First-principles data

Task: estimate the r²SCAN ΔSCF on r²SCAN+rVV10 geometries result for a Cl atom (in Cl3MoO; bonded to Mo; one of 3 alike) of reacted MoOCl4 (split into Cl3MoO (on O) and Cl (on Si)) on amorphous SiO₂ bearing 4.1 fluorine atoms per square nanometer (surface coverage 0.69 nm⁻²) (remark: its lab check passed, but had no case like this; one small patch, and a learned potential made the glass; the surface is metastable, as it has a lower form; other products may be lower).
Answer: Cl 2p3/2 XPS peak position on a binding-energy scale zeroed at the adsorbate-free surface's vacuum level and calibrated with one measured line 205.23 eV

Q: What does PBEsol ΔSCF on r²SCAN+rVV10 geometries give for a Cl atom (bonded to Al, and to Ru of the surface; one of 2 alike) of intact adsorbed AlCl3 on bare Ru(0001) (coverage 0.99 per nm²) (remark: its lab check passed, but had no case like this; at best metastable, as a reacted form is lower)?
A: The Cl 2p3/2 binding energy (referenced to the Fermi level, calibrated to one measured line) is 198.65 eV.